Calculated properties

r²SCAN gives AuCo<sub>4</sub>Cu<sub>5</sub>Hf<sub>6</sub> (space group Amm2) (-1.6% uniaxial strain along [001]) a volume per atom of 15.4 Å3/atom.